DFT results

Task: estimate the LAK result for FeSi₂ in #123 (+1% uniaxial strain along [001]).
Answer: density of states within about 0.2 eV of the Fermi energy 0.381 states/eV per atom, Fermi-surface average of vF 2.627 10⁵ m/s, strain energy per atom 1.715 meV per atom and applied uniaxial stress (σ > 0 for tension) 4.415 GPa

Task: estimate the PET-OMat-S (machine-learned potential) result for Sr₂HfS₄ in #139.
Answer: min. optical phonon freq. at Γ (imag. as negative) -57.94 cm^-1

Task: estimate the PBEsol+DMFT result for LaRuSi in P4/nmm.
Answer: highest long-lived on-site d-electron moment in the paramagnetic (PM) phase 0.050 Bohr magnetons, highest instantaneous on-site magnetic moment of the d electrons 1.447 Bohr magnetons and m*/m_band 1.038

Task: estimate the r2SCANh result for C6H4ClNO2 in P1 (at 2 GPa).
Answer: theoretical lowest direct band-gap energy E_dir 4.204 eV

Task: estimate the optB88-vdW result for NbWMo₄ in #35.
Answer: density of states within about 0.2 eV of the Fermi energy 0.530 states/eV per atom

Q: What does HSE06 give for AuGaSnS₄ in #82 (on the lattice of AgGaSnS4)?
A: The theoretical bandgap is 1.83 eV.

Q: What does PET-OMat-S (machine-learned potential) give for Ti₂Ta₂Ru in #139?
A: The G_VRH is 41.04 GPa, the E_VRH is 114.0 GPa, the c11 is 219.6 GPa, the c12 is 148.4 GPa, the c13 is 151.6 GPa and the c33 is 206.0 GPa.

Task: estimate the r2SCAN result for SrMgHgN₂ in #107.
Answer: min. optical phonon freq. at Γ (imag. as negative) -189.8 cm^-1